{"formula": "BaPd2Sr", "sg": "#38", "xc": "r²SCAN", "mean Bader basin volume V_Bader of Ba [Å³]": 28.7, "mean Bader basin volume V_Bader of Sr [Å³]": 21.6, "mean Bader basin volume V_Bader of Pd [Å³]": 32.6}
{"formula": "Mn3Te4", "sg": "#12", "xc": "r²SCAN", "free-carrier plasma frequency [eV]": 3.13, "square root of the mean-square Fermi velocity [×10⁵ m/s]": 4.96, "ρλ [×10⁻¹⁶ Ω m²]": 26.4, "smallest intraband plasma frequency [eV]": 2.83, "maximum plasma frequency [eV]": 3.62, "ρλ along the most favorable axis [×10⁻¹⁶ Ω m²]": 20.3}
{"formula": "K3LiHf2S6", "sg": "C2/m", "xc": "r²SCAN", "computed lowest direct bandgap [eV]": 2.68, "computed E_gap with SO coupling [eV]": 2.40}
{"formula": "C6H12N5NaO5", "sg": "#2", "xc": "r²SCAN+rVV10", "splitting of the top two valence bands [eV]": 0.25}